Si–Si bond cleavage by water in the Si cluster model SiH(SiH3)2-SiH3 in the aqueous phase, no explicit water beyond the model, etchant concentration 1 mol·L⁻¹, direct mechanism, no adduct formed / ωB97M-V/C-PCM//B3LYP-D4 (remark: this method missed its lab check) / Gibbs energy of the reactant complex relative to the separated reactants (25 °C): 14.0 kJ/mol / Gibbs energy of the transition state relative to the separated reactants (Si-O forms, Si-Si breaks and H transfer, 25 °C): 183.6 kJ/mol / Gibbs energy of the product complex relative to the separated reactants (25 °C): -34.2 kJ/mol